When La-site Ti in hexagonal La2O3 (P-3m1) (net spin 1 μB at charge +2 and 0 μB at charge +1) is calculated with DD-r2SCAN (remark: the host also self-traps holes; such values missed their lab check), the vertical valence-band-to-defect transition energy, initial charge +2 is 2.29 eV.
We ran HISS on Si-site Rh in 3C-SiC (F-43m) (net spin 1 μB at charge 0 and 2 μB at charge -1) (remark: such values missed their lab check) and found that its Franck-Condon photoionization energy for electron release from charge -1 is 0.66 eV and its vertical emission energy for radiative hole capture at charge state -1 is 2.09 eV.
When Zr on Si's site next to interstitial Li in α-quartz SiO2 (P3221) (net spin 1 μB at charge 0 and 0 μB at charge -1) is calculated with DFT (r2SCAN) (remark: such energies were too low in their lab check), the Franck-Condon photoionization energy for electron release from charge -1 is 4.54 eV and the vertical emission energy for radiative hole capture at charge state -1 is 2.07 eV.
When a complex of a Si antisite on the N site and interstitial H in β-Si3N4 (on the N site with 3 Si neighbours at a mean 1.74 Å, net spin 0 μB at charge 0 and 1 μB at charge -1) is calculated with hybrid DFT (HSE06) (remark: one charge is never the lowest (negative U); such energies were too low in their lab check), the Franck-Condon photoionization energy for electron release from charge -1 is 2.57 eV and the vertical emission energy for radiative hole capture at charge state -1 is 3.20 eV.
When a vacancy of O next to a vacancy of O in HfZrO4 (Pc) (on the O site with 2 Hf + 1 Zr neighbours at a mean 2.11 Å and the O site with 2 Hf + 2 Zr neighbours at a mean 2.19 Å, net spin 0 μB at charge -2 and 1 μB at charge -3) is calculated with HISS (remark: one charge is never the lowest (negative U); such values missed their lab check), the Franck-Condon photoionization energy for electron release from charge -3 is 1.31 eV.
When a complex of In-site Zn and a missing In atom in bixbyite In2O3 (on the In site with 6 O neighbours at a mean 2.18 Å and the In site with 6 O neighbours at a mean 2.19 Å, net spin 4 μB at charge +2 and 3 μB at charge +1) is calculated with DFT (r2SCAN) (remark: the same atoms are lower as another defect; the spin is unsure; one charge would lose its carrier to a band; the host also self-traps holes; such energies were too low in their lab check), the vertical valence-band-to-defect transition energy, initial charge +2 is 0.19 eV.
We ran DFT (r2SCAN) on Al-site Tc in wurtzite AlN (net spin 5 μB at charge -1 and 4 μB at charge -2) (remark: such energies were too low in their lab check) and found that its Franck-Condon photoionization energy for electron release from charge -2 is 1.20 eV and its vertical emission energy for radiative hole capture at charge state -2 is 3.70 eV.
We ran hybrid DFT (HSE06) on a complex of Hf-site Y and interstitial H in monoclinic HfO2 (P2_1/c) (net spin 1 μB at charge -1 and 0 μB at charge -2, in a metastable form at charge -2) (remark: one charge is never the lowest (negative U); the pair isn't bound at some charges; one charge would lose its carrier to a band; such energies were too low in their lab check) and found that its Franck-Condon photoionization energy for electron release from charge -2 is 0.75 eV.
When Ti-site Mn in anatase (TiO2) (net spin 4 μB at charge -1 and 5 μB at charge -2) is calculated with HISS (remark: such values missed their lab check), the Franck-Condon photoionization energy for electron release from charge -2 is 2.34 eV.
When O-site As in m-ZrO2 (on the O site with 3 Zr neighbours at a mean 2.09 Å, net spin 1 μB at charge +6 and 0 μB at charge +5, in a metastable form at charge +5) is calculated with hybrid DFT (HSE06) (remark: it has rearranged away from the named sites; one charge is never the lowest (negative U); an unsure charge correction; the host also self-traps holes; such energies were too low in their lab check), the vertical valence-band-to-defect transition energy, initial charge +6 is 2.62 eV.
When a complex of a Zn substitutional and interstitial C in diamond cubic Si (net spin 1 μB at charge -1 and 0 μB at charge -2, in a metastable form at charge -1) is calculated with DD-r2SCAN (remark: the same atoms are lower as another defect; such values missed their lab check), the Franck-Condon photoionization energy for electron release from charge -2 is 0.24 eV, the vertical emission energy for radiative hole capture at charge state -2 is 0.91 eV and the vertical valence-band-to-defect transition energy, initial charge -1 is 1.10 eV.
We ran HISS on Ga on Al's site next to interstitial H in alpha-Al2O3 (R-3c) (net spin 1 μB at charge -2 and 0 μB at charge -3, in a metastable form at charge -3) (remark: the pair isn't bound at some charges; such values missed their lab check) and found that its Franck-Condon photoionization energy for electron release from charge -3 is 2.22 eV and its vertical emission energy for radiative hole capture at charge state -3 is 7.22 eV.
We ran hybrid DFT (HSE06) on Y-site Al in cubic Y2O3 (Ia-3) (on the Y site with 6 O neighbours at a mean 2.28 Å, net spin 1 μB at charge +1 and 0 μB at charge 0) (remark: the host also self-traps holes; such energies were too low in their lab check) and found that its vertical valence-band-to-defect transition energy, initial charge +1 is 2.14 eV.